r2SCAN+rVV10 gives antipolar orthorhombic (Pbca) Hf0.5Zr0.5O2 doped with 3.12 cat.% Mg, charge-compensated by oxygen vacancies on 1.56% of the O sites (-2% biaxial strain relative to the polar phase's (001) plane, lowest-energy orientation for this phase, one Zr16Hf15MgO63 SQS cell) an effective coordination number of oxygen of 3.4 and a d_mean(O), bond length of 2.135 Å.
r2SCAN+rVV10 predicts that the reaction Zn(C2H5)* + F* → Zn vacancy + ZnF(C2H5)(g) at a top Zn atom (originally bonded to 4 F and 1 O) on fluorine-passivated wurtzite ZnO(10-10) with 11.9 fluorine atoms per nm² (1.34 nm² surface cell) (remark: not checked against measurements; the surface is metastable, as it has a lower form) has a desorption energy of the volatile etch product of 1.87 eV.
DFT (r2SCAN) gives an extra F atom in amorphous Ti35Si22N43 (in one cell, at the highest saddle of the easiest endless path, with nearby atoms Si 1.76, Ti 2.27, Ti 2.50, Ti 2.73 Å away) (remark: a learned potential made the glass) an atoms-in-molecules (AIM) net charge on the F atom of -0.94 e, an approximate partial atomic volume of fluorine of 9.7 Å3, a change in the cell's magnetic moment on adding F of 0.12 μB and a largest shift in a host atom's position (one silicon atom) of 1.22 Å.
DFT (r2SCAN) predicts that an O atom (bonded to 4 Zn; 3.04 Å from the defect) at interstitial H (charge -1; as H on metal; nearest metals Zn at 1.7 Å, Zn at 1.9 Å, In at 2.5 Å, Zn at 2.6 Å and Zn at 2.7 Å) in amorphous indium-zinc oxide (1:5 In:Zn) (remark: such values missed their lab check; a learned potential made the glass; usually not the lowest form at this charge; the sign means little, as η is near 1) has a ¹⁷O quadrupole coupling C_Q (eQV_zz/h) of 2.21 MHz and an EFG tensor asymmetry of 0.97.
DFT (r2SCAN) gives an O atom (bonded to 1 In, 1 Ga and 1 Zn; 3.17 Å from the defect) at an O vacancy holding one H (charge +1; as H on metal; the missing O was bonded to 2 In and 1 Ga; nearest metals Ga at 1.7 Å, In at 2.0 Å, In at 2.4 Å, Ga at 3.3 Å and Zn at 3.8 Å) in underdense amorphous InGaZnO4 of density 4.75 g/cm³ (remark: such values missed their lab check; a learned potential made the glass) a ¹⁷O quadrupole coupling C_Q (eQV_zz/h) of 4.98 MHz and an EFG tensor asymmetry of 0.89.
PBEsol ΔSCF on r2SCAN+rVV10 geometries predicts that an F atom (in F5Mo; bonded to Mo) of the adsorbed product of the step MoF6 → MoF5* + F* on clean TiN(100) surface (adsorbed at an areal density of 0.86/nm²) (remark: its lab check passed, but had no case like this; the program warned about the relaxation's electronic state; may be in another magnetic state; the product may have lower forms) has an E_B(F 1s) (E_F = 0, calibrated to one experimental line) of 683.27 eV.
PBE0-D3(BJ)//ωB97X-D3(BJ) gives the gas-phase dissociation AlCl3(py) → AlCl2(py) + Cl (py: pyridine) (remark: not checked against measurements) a BDE at 0 K of 5.21 eV.
rev-vdW-DF2 predicts that outward diffusion of F at the Al-terminated γ-TiAl(110) surface (indices of the four-atom cell, 1.5 F atoms/nm², from its most stable site up to 2.15 Å deep to that on the surface) (remark: not checked against measurements) has an overall activation barrier E_a (not ZPE-corrected) of 0.47 eV, a zero-point energy correction to the barrier of -0.02 eV and a pre-exponential factor k_0 of the rate coefficient at 300 °C of 7e+12 s⁻¹.
ωB97X-D3(BJ) gives gaseous WFCl4 (name: tetrachlorofluorotungsten) a largest chlorine–tungsten–fluorine bond angle of 125 degrees.
DFT (r2SCAN) gives a defect pair of nitrogen incorporated on the oxygen sublattice and a hydrogen interstitial in monoclinic hafnium dioxide (O sublattice position coordinated by 3 Hf atoms, mean separation 2.08 Å, total spin magnetization 0 μB (charge state +2), 1 μB (charge state +1)) (remark: one charge is never the lowest (negative U)) a total mass-weighted distortion ΔQ (+2/+1) of 4.59 amu^½ Å and a peak atomic displacement for the +2/+1 charge-state pair of 0.61 Å.
r2SCAN+rVV10 gives one Ar atom in porous organosilica glass (SiCOH) with Me/Si = 2/3 (simulation cell: Si27C18O45H54) (static geometry at the minimum-energy site of one simulation cell, centre 2.95 Å from the closest atom of the guest-free glass, closest contact Ar···H = 2.99 Å) (remark: the glass is a bond-switching model) a Bader topological charge of Ar of 0.00 e, a maximum host-atom displacement of 0.05 Å and a strain energy E_strain of the host glass of 0.00 eV.
r2SCAN+rVV10 gives the reaction Ru(tmm)(CO)3 → C7H5O3Ru* + H* (by C-H scission; Ru(tmm)(CO)3 = tricarbonyl(trimethylenemethane)ruthenium) on clean Mo(110) (1.12 nm² supercell) a d_TS(C–H) of the bond cleaved in the reaction of 1.61 Å, a TS imaginary frequency (lower bound) of 1085 1/cm and a ΔZPE‡ relative to the separated reactants of -0.35 eV.